DFT results

When WV2N (C2/m) is calculated with PET-OMat-S (machine-learned potential), the shear modulus (Hill average) is 111.8 GPa, the Young's modulus (Hill average) is 292.8 GPa, the Poisson's ratio (Hill average) is 0.309, the longitudinal speed of sound in a polycrystal is 6.236 km/s, the transverse speed of sound in a polycrystal is 3.277 km/s and the elastic Debye temperature is 477.2 K.
When ZrPdSn (P63mc) is calculated with AM05, the formation energy is -0.79 eV per atom.
We ran r²SCAN+rVV10 on TaWCo6 (P4/mmm) and found that its density of states within about 0.2 eV of the Fermi level is 0.826 states/eV per atom.
When Ba2ZrGeO6 (Fm-3m) is calculated with r²SCAN+rVV10, the volume is 13.1 Å³ per atom.
When RbK2WS4 (I-42m) is calculated with r²SCAN+SOC, the volume is 29.7 Å³ per atom.
We ran r²SCAN on TaAgGa2 (P4/mmm) and found that its lowest optical phonon at the zone centre (negative if imaginary) is 93.17 cm⁻¹.
We ran HSEsol on Sr2IrPtIn4 (Amm2) and found that its volume is 23.6 Å³ per atom.
We ran PET-OMat-S (machine-learned potential) on Sc3HfCu2 (P4/mmm) and found that its formation energy is -0.16 eV per atom.
We ran SCAN0 on BeCdGeSO3 (P1) and found that its calculated band gap is 4.41 eV.
When BaLa3 (P4/mmm) is calculated with PBEsol, the elastic constant C13 is 13.12 GPa, the elastic constant C33 is 35.02 GPa, the elastic constant C44 is 17.67 GPa, the Drude plasma energy (mean over directions) is 4.011 eV, the Drude plasma energy (in the basal plane) is 4.161 eV and the Drude plasma energy (along c) is 3.695 eV.
We ran PET-OMat-S (machine-learned potential) on Y3Fe2Cd (P4/mmm) (on the lattice of Y3Fe2Zn) and found that its lowest optical phonon at the zone centre (negative if imaginary) is 56.40 cm⁻¹.
When Se (P3121) ([11-20]–[0001] shear strain: +1.5%) is calculated with rev-vdW-DF2 (remark: doubtful: the differences between the cells may be largely numerical noise or rounding), the mean lattice thermal conductivity at 300 K is 2.740 W/(m K), the lattice thermal conductivity across the c axis at 300 K is 1.691 W/(m K), the lattice thermal conductivity along the c axis at 300 K is 4.838 W/(m K) and the mean lattice thermal conductivity at 300 K with a single isotope of each element is 2.792 W/(m K). When unstrained Se (P3121) is measured, the thermal conductivity is 2 W/(m K) (298 K) and the thermal conductivity is 4.5 W/(m K) (along c, 300 K). When unstrained Se (gray, P3121) is measured, the thermal conductivity is 1.31 W/(m K) (in the basal plane, 300 K).
When V2Sn (I4/mmm) (pressurized to 6 GPa) is calculated with HSE06 (remark: without LO-TO splitting), the highest zone-center phonon frequency is 289 cm⁻¹.
We ran HSE06 on CdSnP2 chalcopyrite and found that its lattice constant a is 5.933 Å, its lattice constant c is 11.59 Å, its density is 4.772 g/cm³, its mean distance to the nearest neighbour is 2.534 Å, its shortest distance from Cd to its first shell of neighbours is 2.581 Å and its longest distance from Cd to its first shell of neighbours is 2.581 Å. In experiments on CdSnP2 (I-42d), a = 5.9, c = 11.518 Å (chalcopyrite, 298 K) and the density is 4.85 g/cm³ (chalcopyrite, 298 K, X-ray).
When SiO2 (C2221) (+1.5% uniaxial deformation along [001]) is calculated with r²SCAN+D3(BJ), the lowest optical phonon at the zone centre (negative if imaginary) is 53.73 cm⁻¹, the mean electronic relative permittivity is 2.176 and the long-wavelength refractive index (mean over directions) is 1.475. When unstrained SiO2 (amorphous, fused silica glass) is measured, the refractive index is 1.458 (at 589 nm). When unstrained SiO2 (phase not stated) is measured, the electronic permittivity is 2.37.
When ZnAgIn (P4/nmm) (in the unit cell of AuAgIn) is calculated with WC, the density of states within about 0.2 eV of the Fermi level is 0.261 states/eV per atom.